First-principles data

compound, case, theory, remark, result
"hydroxylated α-cristobalite SiO2(101) (single silanols, 4.9 OH/nm²)", "surface O atom (bonded to Si, and to Hf of the adsorbate; 0.4 Å below the adsorbate-free surface's top heavy atom) beside the adsorbed product of the step Hf-O-H* + HfCl4 → Hf-O-HfCl3* + HCl (earlier: HfCl4 binds at O-H and loses Cl as HCl, then H2O replaces the grafted group's Cl with OH, releasing HCl (three times)), coverage 0.61 per nm²", HSE06 ΔSCF on r²SCAN+rVV10 geometries, "its lab check passed, but had no case like this; the product may have lower forms", BE(O 1s) relative to E_vac of the surface prior to adsorption (single-line experimental calibration) 537.35 eV; oxygen 1s core-electron binding energy shift (ΔCEBE) from the same level in the substrate -0.60 eV
"p(2×1)-O/Mo(110) (0.5 ML, threefold hollow)", "C atom (bonded to 3 H and C) of intact adsorbed BuSH, coverage 0.89 per nm²", r²SCAN ΔSCF on r²SCAN+rVV10 geometries, "not checked against measurements; at best metastable, as a reacted form is lower; the hole is probably overscreened in this small cell", "core-level C 1s binding-energy shift (relative to C bonded to 3 H and C in gaseous BuSH, after adding the adsorbate-free surface's work function) -0.93 eV; final-state (screening) part of the C 1s shift (relative to C bonded to 3 H and C in gaseous BuSH, after adding the adsorbate-free surface's work function) -1.79 eV"